First-principles data

bare W(110), reaction Hf(NMe2)4 → C8H23HfN4* + H* (by C-H scission; Hf(NMe2)4 = tetrakis(dimethylamido)hafnium) at a full inhibitor layer of butanethiol (bound by BuSH → C4H9* + S* + ½ H2; 2.7 per nm²), less one molecule per cell,, 1.48 nm² cell by r²SCAN+rVV10 (remark: an unconfirmed saddle) → Bader charge of the reacting W atom at the transition state 0.26 e, Bader charge of the reacting C atom at the transition state 0.26 e, Bader charge of the reacting H atom at the transition state -0.22 e